Calculated properties

fcc palladium, uniaxial strain ∥ [001]: +1.2% | r2SCAN meta-GGA | calculated band gap E$_{g}$: 0.00 eV; vs measured: unstrained Pd (Fm-3m): band gap 0 eV (a metal, no gap)
Sc$_{4}$SeN$_{3}$ (#221) | GGA-PBEsol | calculated band gap E$_{g}$: 0.00 eV
AlPO$_{4}$ (aluminium orthophosphate) (#82) | HSE06@PBE | calculated band gap E$_{g}$: 7.56 eV; vs measured: AlPO4 (phase not stated): optical gap 8.1 eV
cubic trilithium antimonide, uniaxial strain ∥ [111]: -0.75% | LDA (VWN) | calculated band gap E$_{g}$: 0.72 eV; vs measured: unstrained Li3Sb (β, Fm-3m): band gap 1.25 eV